Crystal, Symmetry, System, Method, Remark, Result
CdHgS2, Pna21, -, TASK, -, calculated smallest direct gap 1.474 eV
tetragonal CuTiSb(001), I4/mmm, 20.1 Å thick layer, DFT-HSE06, -, work function 3.66 eV
BaCaZnP2, Cmc21, "(100) surface, 4.2 Å film", optB88-vdW, doubtful: it includes the strain energy of another functional's geometry, surface energy 0.85 J/m2
tetragonal CuO (cupric oxide), P4_2/mmc, "Ag at the Cu position, sublattice concentration 1/16", BEEF-vdW, -, density of states within about 0.4 eV of the Fermi level 0.553 states/eV per atom
triclinic ZnAgPSO3, P1, -, LMBJ, -, electron effective mass 0.46 m_e
AgAuCuSn, -, "(010) film, about 9 Å thick (on the ordered crystal's own axes), with Ni for the outermost Ag", DFT-HSE06, -, density of states within about 0.2 eV of the Fermi level 0.291 states/eV per atom
Sn7Ge4Si, P3m1, "neutral Ge interstitial, 36-atom cell, from the pure elements", optB88-vdW, -, formation energy 2.20 eV
hexagonal HfBaAs2, P6_3/mmc, -, DFT-PBEsol, -, elastic constant C33 130.2 GPa; elastic constant C44 57.98 GPa; Poisson's ratio (Hill average) 0.265; longitudinal speed of sound in a polycrystal 4.002 km/s; transverse speed of sound in a polycrystal 2.263 km/s; elastic Debye temperature 255.1 K
Ti6PdAu, Pm-3, "Zn substituting for Pd, 1 in 4", r2SCAN+SOC, -, substitution energy 0.73 eV
monoclinic AgPdF4(001), P2_1/c, 8.4 Å thick layer, r2SCAN+SOC, -, work function 6.96 eV
tetragonal Al3Mo4, I4/mmm, "neutral missing Al atom (next to 4 Al and 10 Mo), cell size N_atoms = 35", DFT-r2SCAN, -, mean outward shift of the defect site's first shell of neighbours -0.042 Å; largest shift of a host atom 0.084 Å
cubic NiCo3(111), Pm-3m, 4.0 Å thick layer, DFT-PBEsol, doubtful, magnetic moment 1.43 μB/atom